When an N atom (in C16H41N4Nb; bonded to C and Nb) of reacted Nb(NtBu)(NEt2)3 (turned into C16H41N4Nb (with H2 from the slab, on O)) on α-cristobalite SiO2(101) with 4.9 single silanols per nm² (coverage 0.61 per nm²) is calculated with r2SCAN+rVV10 (remark: other products may be lower), the internuclear distance of the nitrogen-carbon bond is 1.45 angstrom, the internuclear distance of the nitrogen-niobium bond is 1.75 angstrom and the vertical distance above the highest heavy atom of the adsorbate-free surface is 2.4 angstrom.

When an N atom (in C10H24N3W; bonded to 2 C and W) of the adsorbed product of the step N-H* + W(NtBu)2(NMe2)2 → N-W(NtBu)2(NMe2)* + HNMe2 on β-Si3N4(0001) with 6.0 NH2 and 6.0 NH per nm² (coverage 0.67 per nm²) is calculated with r2SCAN+rVV10 (remark: the product may have lower forms), the internuclear distance of the nitrogen-carbon bond is 1.45 angstrom, the internuclear distance of the nitrogen-tungsten bond is 1.96 angstrom and the vertical distance above the highest heavy atom of the adsorbate-free surface is 2.5 angstrom.

We ran r2SCAN+rVV10 on an N atom (bonded to 2 C and Si, and to Al of the surface) of intact adsorbed trimethyl(pyrrolidino)silane on Al2O3 (amorphous, 7.2 surface OH per nm²) (θ = 0.90 nm⁻²) (remark: one small patch, and a learned potential made the glass; the surface is metastable, as it has a lower form; a bond of the surface opens) and found that its internuclear distance of the nitrogen-carbon bond is 1.53 angstrom, its internuclear distance of the nitrogen-silicon bond is 1.82 angstrom, its N–Al bond length to the surface is 2.11 angstrom and its vertical distance above the highest heavy atom of the adsorbate-free surface is 0.3 angstrom.

We ran r2SCAN+rVV10 on an N atom (bonded to 2 C and Si, and to Ru of the surface) of intact adsorbed SiMe3(NMe2) on bare Ru(0001) (coverage 0.99 per nm²) and found that its internuclear distance of the nitrogen-carbon bond is 1.48 angstrom, its internuclear distance of the nitrogen-silicon bond is 1.82 angstrom, its N–Ru bond length to the surface is 2.35 angstrom and its vertical distance above the highest heavy atom of the adsorbate-free surface is 2.4 angstrom.

When an N atom (in C2H6N; bonded to 2 C, and to Si of the surface) of reacted SiMe2(NMe2)2 (split into C4H12NSi (on Ge and Si) and C2H6N (on Si)) on (100)-oriented Si0.5Ge0.5 with a bare surface (tilted dimers, p(2×2) superstructure) (θ = 0.82 nm⁻²) is calculated with r2SCAN+rVV10 (remark: one random arrangement of the alloy; other products may be lower), the internuclear distance of the nitrogen-carbon bond is 1.45 angstrom, the N–Si bond length to the surface is 1.74 angstrom and the vertical distance above the highest heavy atom of the adsorbate-free surface is 1.2 angstrom.

We ran r2SCAN+rVV10 on an N atom (in C2H6N; bonded to 2 C, and to Al of the surface) of the adsorbed product of the step Hf(NMe2)4 → Hf(NMe2)3* + NMe2* on clean Al(111) (θ = 0.91 nm⁻²) (remark: the product may have lower forms) and found that its internuclear distance of the nitrogen-carbon bond is 1.44 angstrom, its N–Al bond length to the surface is 1.84 angstrom and its vertical distance above the highest heavy atom of the adsorbate-free surface is 2.4 angstrom.

We ran r2SCAN+rVV10 on an N atom (bonded to 2 C and Si, and to Si of the surface) of intact adsorbed SiMe3(NMe2) on bare, unpassivated NiSi(010) (space group No. 62, Pnma setting, b shortest) (θ = 0.89 nm⁻²) (remark: the thin slab distorts; the surface is metastable, as it has a lower form) and found that its internuclear distance of the nitrogen-carbon bond is 1.49 angstrom, its internuclear distance of the nitrogen-silicon bond is 1.87 angstrom, its N–Si bond length to the surface is 2.02 angstrom and its vertical distance above the highest heavy atom of the adsorbate-free surface is 2.1 angstrom.

We ran r2SCAN+rVV10 on an N atom (bonded to 2 C and Sn, and to Ga of the surface; one of 2 alike) of intact adsorbed Sn(NMe2)4 on amorphous InGaZnO4 with 6.9 OH per nm² (coverage 0.86 per nm²) (remark: one small patch, and a learned potential made the glass; the surface is metastable, as it has a lower form; at best metastable, as a reacted form is lower) and found that its internuclear distance of the nitrogen-carbon bond is 1.48 angstrom, its internuclear distance of the nitrogen-tin bond is 2.13 angstrom, its N–Ga bond length to the surface is 2.29 angstrom and its vertical distance above the highest heavy atom of the adsorbate-free surface is 0.0 angstrom.

When an N atom (in C4H12N2Sn; bonded to 2 C and Sn, and to W of the surface) of reacted Sn(NMe2)4 (split into C4H12N2Sn (on W) and 2 × C2H6N (on W)) on clean W(110) (θ = 0.88 nm⁻²) is calculated with r2SCAN+rVV10 (remark: other products may be lower), the internuclear distance of the nitrogen-carbon bond is 1.46 angstrom, the internuclear distance of the nitrogen-tin bond is 2.18 angstrom, the N–W bond length to the surface is 2.32 angstrom and the vertical distance above the highest heavy atom of the adsorbate-free surface is 2.4 angstrom.

When an N atom (in C10H24MoN3; bonded to C and Mo, and to 2 Mo of the surface; one of 2 alike) of reacted Mo(NtBu)2(NMe2)2 (split into C10H24MoN3 (on Mo) and C2H6N (on Mo)) on clean Mo(110) (θ = 0.65 nm⁻²) is calculated with r2SCAN+rVV10 (remark: other products may be lower), the internuclear distance of the nitrogen-carbon bond is 1.50 angstrom, the internuclear distance of the nitrogen-molybdenum bond is 1.99 angstrom, the length of the shortest bond from nitrogen to surface molybdenum is 2.08 angstrom, the maximum N–Mo bond distance to the substrate is 2.40 angstrom and the vertical distance above the highest heavy atom of the adsorbate-free surface is 1.9 angstrom.

We ran PBEsol at r2SCAN's lattice on the point defect N_i in 4H-SiC (4H structure, net charge +1, near-Cs geometry, strictly C1) and found that its N–C bond length at the defect is 1.325 angstrom.

When an N atom (in C6H15NSi; bonded to 2 C and Si) of reacted SiH3(NiPr2) (split into C6H15NSi (on Al and Ru) and 2 × H (on Ru)) on bare RuAl(110) (coverage 1.00 per nm²) is calculated with r2SCAN+rVV10 (remark: other products may be lower), the internuclear distance of the nitrogen-carbon bond is 1.50 angstrom, the internuclear distance of the nitrogen-silicon bond is 1.84 angstrom and the vertical distance above the highest heavy atom of the adsorbate-free surface is 2.5 angstrom.

We ran r2SCAN+rVV10 on an N atom (bonded to 2 C and Si, and to Ti of the surface; one of 2 alike) of intact adsorbed SiMe2(NMe2)2 on clean (100)-oriented TiN surface (θ = 0.86 nm⁻²) and found that its internuclear distance of the nitrogen-carbon bond is 1.48 angstrom, its internuclear distance of the nitrogen-silicon bond is 1.79 angstrom, its N–Ti bond length to the surface is 2.51 angstrom and its vertical distance above the highest heavy atom of the adsorbate-free surface is 2.4 angstrom.

When an N atom (bonded to 2 C and Si, and to Si of the surface; one of 2 alike) of intact adsorbed SiH2(NMe2)2 on CoSi2(111) without adsorbates, its outer trilayer consisting of one Co plane between two Si planes (θ = 0.91 nm⁻²) is calculated with r2SCAN+rVV10 (remark: partly dissociated, with a bond stretched by over 18%), the internuclear distance of the nitrogen-carbon bond is 1.47 angstrom, the internuclear distance of the nitrogen-silicon bond is 2.05 angstrom, the N–Si bond length to the surface is 1.85 angstrom and the vertical distance above the highest heavy atom of the adsorbate-free surface is 1.9 angstrom.

We ran r2SCAN+rVV10 on an N atom (bonded to 2 C and P; one of 3 alike) of gaseous tris(dimethylamino)phosphine (P(NMe2)3) (single molecule in vacuum) and found that its internuclear distance of the nitrogen-carbon bond is 1.45 angstrom and its internuclear distance of the nitrogen-phosphorus bond is 1.70 angstrom.

When an N atom (bonded to 2 C and Si, and to Zr of the surface; one of 2 alike) of intact adsorbed SiMe2(NMe2)2 on hydroxylated (-111) surface of monoclinic ZrO2 with 4.5 bridging OH groups per nm² (θ = 0.75 nm⁻²) is calculated with r2SCAN+rVV10 (remark: a bond of the surface opens), the internuclear distance of the nitrogen-carbon bond is 1.48 angstrom, the internuclear distance of the nitrogen-silicon bond is 1.80 angstrom, the N–Zr bond length to the surface is 2.65 angstrom and the vertical distance above the highest heavy atom of the adsorbate-free surface is 1.1 angstrom.

When an N atom (bonded to 2 C and Si) of intact adsorbed SiH(NMe2)3 on bare Rh(111) (coverage 1.01 per nm²) is calculated with r2SCAN+rVV10 (remark: partly dissociated, with a bond stretched by over 18%; at best metastable, as a reacted form is lower), the internuclear distance of the nitrogen-carbon bond is 1.44 angstrom, the internuclear distance of the nitrogen-silicon bond is 1.76 angstrom and the vertical distance above the highest heavy atom of the adsorbate-free surface is 3.6 angstrom.

We ran r2SCAN+rVV10 on an N atom (bonded to 2 C and Sn, and to Ir of the surface; one of 2 alike) of intact adsorbed Sn(NMe2)4 on bare Ir(111) (coverage 0.98 per nm²) (remark: partly dissociated, with a bond stretched by over 18%; at best metastable, as a reacted form is lower) and found that its internuclear distance of the nitrogen-carbon bond is 1.46 angstrom, its internuclear distance of the nitrogen-tin bond is 2.40 angstrom, its N–Ir bond length to the surface is 2.11 angstrom and its vertical distance above the highest heavy atom of the adsorbate-free surface is 2.2 angstrom.

We ran r2SCAN+rVV10 on an N atom (bonded to 3 C) of gaseous bis(1-dimethylamino-2-methyl-2-propoxo)germanium (Ge(dmamp)2) (single molecule in vacuum) and found that its internuclear distance of the nitrogen-carbon bond is 1.46 angstrom.

When an N atom (bonded to 2 C and Si, and to Al of the surface; one of 2 alike) of intact adsorbed SiMe2(NMe2)2 on clean (10-10)-oriented AlN surface (θ = 1.08 nm⁻²) is calculated with r2SCAN+rVV10 (remark: at best metastable, as a reacted form is lower), the internuclear distance of the nitrogen-carbon bond is 1.50 angstrom, the internuclear distance of the nitrogen-silicon bond is 1.82 angstrom, the N–Al bond length to the surface is 2.12 angstrom and the vertical distance above the highest heavy atom of the adsorbate-free surface is 2.1 angstrom.

When an N atom (in C4H10N; bonded to 2 C, and to Si and Ti of the surface) of reacted Ta(NtBu)(NEt2)3 (split into C12H29N3Ta (on Si and Ti) and C4H10N (on Si and Ti)) on clean C54 TiSi2(001) surface (θ = 0.64 nm⁻²) is calculated with r2SCAN+rVV10 (remark: the thin slab distorts; the surface is metastable, as it has a lower form; other products may be lower), the internuclear distance of the nitrogen-carbon bond is 1.48 angstrom, the N–Si bond length to the surface is 1.87 angstrom, the N–Ti bond length to the surface is 2.35 angstrom and the vertical distance above the highest heavy atom of the adsorbate-free surface is 1.6 angstrom.

When an N atom (in C6H18HfN3; bonded to 2 C and Hf; one of 2 alike) of the adsorbed product of the step Hf(NMe2)4 → Hf(NMe2)3* + NMe2* on pristine p(2×2)-reconstructed Ge(100) with buckled dimers (θ = 0.78 nm⁻²) is calculated with r2SCAN+rVV10 (remark: the product may have lower forms), the internuclear distance of the nitrogen-carbon bond is 1.45 angstrom, the internuclear distance of the nitrogen-hafnium bond is 1.99 angstrom and the vertical distance above the highest heavy atom of the adsorbate-free surface is 3.2 angstrom.

We ran r2SCAN+rVV10 on an N atom (in C10H24MoN3; bonded to C and Mo, and to Hf of the surface) of the adsorbed product of the step O-H* + Mo(NtBu)2(NMe2)2 → O-Mo(NtBu)2(NMe2)* + HNMe2 on hydroxylated monoclinic HfO2(-111) surface (2.3 terminal OH/nm², 2.3 bridging OH/nm²) (θ = 0.76 nm⁻²) (remark: the product may have lower forms) and found that its internuclear distance of the nitrogen-carbon bond is 1.49 angstrom, its internuclear distance of the nitrogen-molybdenum bond is 1.88 angstrom, its N–Hf bond length to the surface is 2.30 angstrom and its vertical distance above the highest heavy atom of the adsorbate-free surface is 0.7 angstrom.

We ran r2SCAN+rVV10 on an N atom (in C4H10N; bonded to 2 C, and to Si of the surface) of reacted SiH3(NEt2) (split into SiH3 (on Si) and C4H10N (on Si)) on pristine p(2×2)-reconstructed Si(100) with buckled dimers (θ = 0.85 nm⁻²) (remark: other products may be lower) and found that its internuclear distance of the nitrogen-carbon bond is 1.46 angstrom, its N–Si bond length to the surface is 1.72 angstrom and its vertical distance above the highest heavy atom of the adsorbate-free surface is 1.3 angstrom.